According to r2SCAN+rVV10, C(0001) (P6$_3$/mmc) on top of SrGa$_2$Te$_4$(110) (Cccm), lattice match 2 has a shortest interatomic distance across the interface of 3.52 angstrom and an interface dipole potential step ΔV of -0.329 eV.
According to r2SCAN+rVV10, Fm-3m Al(110) on P212121 Ag2GeO3(010), fit 3 has a shortest interatomic distance across the interface of 1.75 angstrom and an interface dipole potential step ΔV of -0.812 eV.
According to r2SCAN+rVV10, the hexagonal Ru(0001)/cubic Rb2PtCl6(111) interface has a shortest interatomic distance across the interface of 2.46 angstrom and an interface dipole potential step ΔV of -0.289 eV.
According to r2SCAN+rVV10, Ta(110) (Im$\bar{3}$m) on top of MgTe$_2$O$_5$(010) (Pbcn) has a shortest interatomic distance across the interface of 1.99 angstrom and an interface dipole potential step ΔV of -0.294 eV.
At the r2SCAN+rVV10 level, Pd(100) (Fm$\bar{3}$m) on top of Al$_2$O$_3$(100) (C2/m), lattice match 2 shows a shortest interatomic distance across the interface of 2.39 angstrom and an interface dipole potential step ΔV of 0.905 eV.
At the r2SCAN+rVV10 level, Ho(10$\bar{1}$1) (P6$_3$/mmc) on top of KBr(110) (Fm$\bar{3}$m) shows a shortest interatomic distance across the interface of 2.90 angstrom and an interface dipole potential step ΔV of 1.41 eV.
According to r2SCAN+rVV10, CoGa(110) (Pm$\bar{3}$m) on top of NdS$_2$(010) (P2$_1$/c) has a shortest interatomic distance across the interface of 2.26 angstrom and an interface dipole potential step ΔV of 1.23 eV.
According to r2SCAN+rVV10, TiAl$_3$(001) (I4/mmm) on top of ScF$_3$(100) (Pm$\bar{3}$m) has a shortest interatomic distance across the interface of 1.95 angstrom and an interface dipole potential step ΔV of -0.372 eV.
According to r2SCAN+rVV10, P63/mmc Re(10-10) on C2/m Al2O3(100) has a shortest interatomic distance across the interface of 2.21 angstrom and an interface dipole potential step ΔV of 1.33 eV.
At the r2SCAN+rVV10 level, I4/mmm WSi2(110) on I4/mmm La2O2Te(103), fit 4 shows a shortest interatomic distance across the interface of 1.73 angstrom and an interface dipole potential step ΔV of 1.38 eV.
At the r2SCAN+rVV10 level, I41/amd Sn(100) on Pmc21 ScAlN2(100) [wurtzite (11-20)] shows a shortest interatomic distance across the interface of 2.19 angstrom and an interface dipole potential step ΔV of 2.09 eV.
According to r2SCAN+rVV10, Ag(111) (Fm$\bar{3}$m) on top of ScTaO$_4$(010) (P2/c) has a shortest interatomic distance across the interface of 2.43 angstrom and an interface dipole potential step ΔV of 0.518 eV.